| Crystal | Symmetry | Case | Functional | Remark | Result | experiment |
|---|---|---|---|---|---|---|
| orthorhombic Hf3Co2Zr2Si5 | Pmm2 | cell parameters taken from Hf3Co2Pt2Si5 | PBEsol | - | total magnetic moment per atom 0.08 μB per atom | - |
| Pb2CoWO6 | C2/m | - | r2SCAN | - | formation energy per atom -1.70 eV per atom | - |
| orthorhombic MgLa3N | Pmmm | (010) biaxial strain, ε = -2% | PET-OMat-S (machine-learned potential) | - | volume 27.1 Å³/atom | - |
| orthorhombic Ga2B4AsSb5 | Pmm2 | - | MACE-MPA-0 (machine-learned potential) | without LO-TO splitting | ω_max(Γ) 465 cm-1 | - |
| rhombohedral ScHf2Fe9 | R-3m | (0001) biaxial strain, ε = +4.5% | PBEsol | doubtful | elastic strain energy 41.46 meV per atom | - |
| monoclinic SnGeSe2 | C2/m | - | r2SCAN | - | formation energy per atom -0.26 eV per atom | - |
| trigonal TaW3S7Te | P3m1 | - | r2SCAN+D3(BJ) | - | volume 19.1 Å³/atom | - |
| monoclinic Pb2Cd2SSe3 | Cm | pressurized to 4.5 GPa | GLLB-SC | doubtful | average electron effective mass 0.21 mₑ | - |
| wurtzite-stannite Cu2CdSiS4 | - | pressurized to 7.5 GPa | vdW-DF-C09 | - | computed VBM–CBM gap 1.55 eV | Cu2CdSiS4 (orthorhombic, Pmn21) at ambient pressure: band gap = 2.45 eV |
| orthorhombic LaScNb2Si2 | Ima2 | cell parameters taken from LuScNb2Si2 | HSE06 | - | density of states within about 0.4 eV of the Fermi energy 0.538 states/eV per atom | - |
| Fe2CoB2 | Immm | at 5 GPa | PBEsol+DMFT | - | highest long-lived on-site d-electron moment in the paramagnetic (PM) phase 0.849 Bohr magnetons; maximum instantaneous local moment of a d shell 1.915 Bohr magnetons; mass enhancement factor 1.993 | - |
| cubic Na9AsTe3 | Pm-3m | - | PBEsol | - | bulk modulus B_0 21 GPa | - |
| orthorhombic InAl2As3 | Imm2 | ε_[001] = +2%, uniaxial | HSE06@PBE | - | computed VBM–CBM gap 1.71 eV | - |
| trigonal In4Ga2P5As | P3m1 | ε_[1-100] = +3%, uniaxial | HSE06 | - | cell parameter a 4.174 Å; c 20.00 Å; density 4.655 g cm⁻³; average nearest-neighbor distance 2.482 Å; minimum distance from Ga to its nearest neighbors 2.366 Å; longest Ga–X distance (X = first-shell neighbor) 2.520 Å | - |
| ZrAu4 | I4/m | - | PBEsol | - | bulk modulus B_0 171 GPa | - |
| orthorhombic Ge3Si3C2 | Pmm2 | ε_[001] = -2.4%, uniaxial | r2SCAN | - | longest Si–X distance (X = first-shell neighbor) 2.307 Å; strain averaged over the two transverse directions 0.689 % | - |
| CoPtNi2Si4 | I4mm | I4mm order with 20% unlike pairs | LDA | - | density of states within about 0.4 eV of the Fermi energy 0.380 states/eV per atom | - |
| hexagonal Hf6Bi2P | P-62m | - | MACE-MPA-0 (machine-learned potential) | - | volume 21.2 Å³/atom | - |
| rhombohedral ZrTiV3Co | R3m | - | HSE03 | - | volume 14.8 Å³/atom | - |
| ScCuZnAl | F-43m | - | mBEEF | - | volume 15.4 Å³/atom | - |
| AuAsSe | P21/m | - | PBEsol | - | volume 20.0 Å³/atom | - |
| orthorhombic NaAs3O4I2 | Amm2 | - | HSE06 | - | computed minimum direct energy gap 1.707 eV; directionally averaged hole effective mass (harmonic mean) 0.530 mₑ | - |
| monoclinic gold trichloride (AuCl3) | P2_1/c | (001) biaxial strain, ε = +2.25% | r2SCAN+rVV10 | - | optical absorption threshold at 10 per micron 1.883 eV; reflectivity at 589 nm 28.05 %; refractive index n (λ = 589 nm) 2.835; absorption index k at 589 nm 1.027; refractive index n (λ = 193 nm) 1.720; absorption index k at 193 nm 0.485 | - |
| orthorhombic Ge3C | Imm2 | - | r2SCAN+rVV10 | - | density of states within about 0.2 eV of the Fermi energy 0.063 states/eV per atom | - |
| monoclinic GaAlBP3 | Cm | - | HSE06 | - | volume 17.2 Å³/atom | - |
| monoclinic ZrW2HfC4 | C2/m | - | MACE-MPA-0 (machine-learned potential) | - | formation energy per atom -0.47 eV per atom | - |
| monoclinic Zn3Pb5Se4Te4 | Cm | - | PBEsol | - | average electron effective mass 0.54 mₑ | - |
| AgZnAlSe3 | Cc | - | HSE06 | - | total energy with respect to the Cm configuration with 71% unlike-atom pairs -2.542 meV per atom | - |
| Ti3S2SeTe3 | R3 | - | LDA | - | density of states within about 0.2 eV of the Fermi energy 0.472 states/eV per atom | - |
| C8H26Al2N4 | P-1 | at 4.5 GPa | rVV10 | - | average electron effective mass 1.44 mₑ | - |
| monoclinic NbRu3O8 | C2/m | pressurized to 5 GPa | PBEsol | - | density of states within about 0.4 eV of the Fermi energy 0.694 states/eV per atom | - |
| rhombohedral NaBe4P3 | R-3m | - | SevenNet-l3i5 (machine-learned potential) | - | Hill-averaged shear modulus G_H 42.64 GPa; Hill Young's modulus E_H 109.9 GPa; C11 177.4 GPa; C12 68.85 GPa; C13 40.02 GPa; C33 140.1 GPa | - |